First-principles data

| compound | space group | functional | result |
|---|---|---|---|
| Ca2PtInO6 | P2_1/c, monoclinic | r2SCAN | average net Bader charge per Ca atom 1.60 e; average net Bader charge per Pt atom 1.79 e; average net Bader charge per In atom 1.96 e; average net Bader charge per O atom -1.16 e |
| Cu2AgSn | Fm-3m, cubic | r2SCAN | average net Bader charge per Cu atom 0.00 e; average net Bader charge per Ag atom -0.14 e; average net Bader charge per Sn atom 0.15 e |
| Y2RuIn3 | P63/mmc | r2SCAN | average net Bader charge per Y atom 1.53 e; average net Bader charge per Ru atom -1.31 e; average net Bader charge per In atom -0.58 e |
| Ag2Au3Zn2 | Immm | r2SCAN | average net Bader charge per Ag atom 0.09 e; average net Bader charge per Au atom -0.39 e; average net Bader charge per Zn atom 0.50 e |
| Ca3AgIn12 | P4/mmm | r2SCAN | average net Bader charge per Ca atom 1.30 e; average net Bader charge per Ag atom -0.24 e; average net Bader charge per In atom -0.31 e |
| Ba3PbV4O14 | P-1, triclinic | r2SCAN | average net Bader charge per Ba atom 1.68 e; average net Bader charge per Pb atom 1.51 e; average net Bader charge per V atom 2.23 e; average net Bader charge per O atom -1.10 e |
| 2H-La2Co7 | - | r2SCAN | average net Bader charge per La atom 1.26 e; average net Bader charge per Co atom -0.36 e |
| In2GaAlS4 | I-4, tetragonal | r2SCAN+rVV10 | average net Bader charge per In atom 0.70 e; average net Bader charge per Ga atom 1.31 e; average net Bader charge per Al atom 2.33 e; average net Bader charge per S atom -1.26 e |
| Cs2Zn3PuF12 | C2/m, monoclinic | r2SCAN+U | average net Bader charge per Cs atom 0.94 e; average net Bader charge per Zn atom 1.52 e; average net Bader charge per Pu atom 2.75 e; average net Bader charge per F atom -0.77 e |
| Ca3Zn4Al2 | C2/m, monoclinic | r2SCAN | average net Bader charge per Ca atom 1.35 e; average net Bader charge per Zn atom -1.05 e; average net Bader charge per Al atom 0.07 e |
| C7H14ClNO6 | P-1 | r2SCAN+rVV10 | average net Bader charge per C atom 0.65 e; average net Bader charge per H atom 0.25 e; average net Bader charge per O atom -1.12 e; average net Bader charge per N atom -0.61 e; average net Bader charge per Cl atom -0.74 e |
| CaPbCdBr6 | P-31c | r2SCAN+rVV10 | average net Bader charge per Ca atom 1.56 e; average net Bader charge per Pb atom 1.25 e; average net Bader charge per Cd atom 1.10 e; average net Bader charge per Br atom -0.65 e |
| LaNiPt2Al4 | R-3m | r2SCAN | average net Bader charge per La atom 1.40 e; average net Bader charge per Ni atom -1.10 e; average net Bader charge per Pt atom -3.32 e; average net Bader charge per Al atom 1.59 e |
| In(SeO3)(OH) | P-1, triclinic | r2SCAN | average net Bader charge per In atom 2.07 e; average net Bader charge per H atom 0.62 e; average net Bader charge per Se atom 2.07 e; average net Bader charge per O atom -1.19 e |
| Sr4SbAs2 | I-42d | r2SCAN+rVV10 | average net Bader charge per Sr atom 1.38 e; average net Bader charge per Sb atom -1.77 e; average net Bader charge per As atom -1.86 e |
| Pu3HfO7 | Cmcm | r2SCAN+U | average net Bader charge per Pu atom 2.26 e; average net Bader charge per Hf atom 2.71 e; average net Bader charge per O atom -1.35 e |
| RbFeOsP2 | I-4m2, tetragonal | r2SCAN | average net Bader charge per Rb atom 0.78 e; average net Bader charge per Fe atom 0.55 e; average net Bader charge per Os atom -0.16 e; average net Bader charge per P atom -0.59 e |
| C12H12N2O8S | P-1 | r2SCAN+rVV10 | average net Bader charge per C atom 0.47 e; average net Bader charge per H atom 0.31 e; average net Bader charge per O atom -1.33 e; average net Bader charge per N atom -1.38 e; average net Bader charge per S atom 4.05 e |
| Mg5TiPd6 | Cmmm, orthorhombic | r2SCAN | average net Bader charge per Mg atom 1.58 e; average net Bader charge per Ti atom 1.50 e; average net Bader charge per Pd atom -1.57 e |
| Tl2YGaBr6 | R3 | r2SCAN+rVV10 | average net Bader charge per Tl atom 0.72 e; average net Bader charge per Y atom 2.08 e; average net Bader charge per Ga atom 0.70 e; average net Bader charge per Br atom -0.70 e |
| Cu2TaS4 | P-42m, tetragonal | r2SCAN+rVV10 | average net Bader charge per Cu atom 0.55 e; average net Bader charge per Ta atom 1.97 e; average net Bader charge per S atom -0.77 e |
| AmAsO4 | I4_1/a, tetragonal | r2SCAN | average net Bader charge per Am atom 2.24 e; average net Bader charge per As atom 2.85 e; average net Bader charge per O atom -1.27 e |
| SrCa2Al9 | R-3m, rhombohedral | r2SCAN | average net Bader charge per Sr atom 1.27 e; average net Bader charge per Ca atom 1.27 e; average net Bader charge per Al atom -0.42 e |
| HfZr3As4 | P3m1 | r2SCAN | average net Bader charge per Hf atom 1.71 e; average net Bader charge per Zr atom 1.64 e; average net Bader charge per As atom -1.66 e |